| formula | space group | case | functional | result |
|---|---|---|---|---|
| Rb2MoO3(SeO3) | Pnma | at 300 K | r2SCAN | wavenumber below which modes carry 50% of the heat in a polycrystal with 100 nm grains 69 cm^-1 |
| Mn6AlP4 | P-6m2 | - | r2SCAN+SOC | magnetocrystalline anisotropy K 0.11 MJ/m³; E_MCA 0.015 meV per magnetic atom |
| Cu2GaAlO4 | P-3m1 | - | r2SCAN+SOC | intrinsic carrier concentration at 900 K 9.9e+15 cm^-3 |
| Sc3TiSb4 | Cmmm | - | r2SCAN | principal EFG component V_zz at the Ti site 2.60 ×10²¹ V/m²; EFG asymmetry parameter η at the Ti site 0.75; absolute value of eQV_zz/h at the titanium nucleus 15.5 MHz; highest ν_NQR(Ti) 3.13 MHz |